{"compound": "calcium fluoride", "space_group": "No. 62", "system": "-1% [010] uniaxial strain", "method": "DFT-r2SCAN", "maximum distance from Ca to its first-shell neighbors [Å]": 2.431, "mean transverse strain ε_trans [%]": 0.255}
{"compound": "CaMgAsI", "space_group": "No. 25", "method": "DFT-PBEsol", "maximum distance from Ca to its first-shell neighbors [Å]": 3.135}